Calculated properties

Crystal, Space group, Case, Method, Remark, Result
rubidium hydrogen selenide, "P-1, triclinic", -, MACE-MPA-0 (machine-learned potential), -, atomic volume 29.4 Å³ per atom
MnCd2S3, "P63mc, hexagonal", cell parameters taken from Cd2ZnS3, PET-OMat-S (machine-learned potential), -, min. optical phonon freq. at Γ (imag. as negative) 24.14 cm-1
ordered GaTe0.5S2.5, "P1, triclinic", -, DFT (r2SCAN), -, "relative permittivity εr (electronic contribution, averaged over directions) 5.600; direction-averaged n(0) 2.366"
TaNi4Al5, P4/mmm, -, HISS+SOC, -, density of electronic states g(E) within roughly 0.2 eV on either side of the Fermi level 0.254 states/eV per atom
Ga4Re3MnSi4, "I4mm, tetragonal", uniaxial strain ∥ [110]: -1.5%, DFT (r2SCAN), without LO-TO splitting, ω_max(Γ) 452 cm-1
ordered Sn0.25Ge0.75Se2, "P-4, tetragonal", -, PET-MAD-S 1.6 (machine-learned potential), -, GH 12.21 GPa; VRH-averaged elastic modulus E 30.27 GPa; elastic modulus C11 33.11 GPa; elastic modulus C12 2.68 GPa; elastic modulus C13 20.90 GPa; elastic modulus C33 38.20 GPa
CaMg2Ga4, I4/mmm, -, PET-MAD-S 1.6 (machine-learned potential), without LO-TO splitting, ω_max(Γ) 335 cm-1
IrTiCa, "P4/nmm, tetragonal", -, DFT (PBEsol), -, density of electronic states g(E) within roughly 0.2 eV on either side of the Fermi level 1.215 states/eV per atom; GH 20.16 GPa; VRH-averaged elastic modulus E 55.40 GPa; elastic modulus C11 116.7 GPa; elastic modulus C12 79.27 GPa; elastic modulus C13 59.62 GPa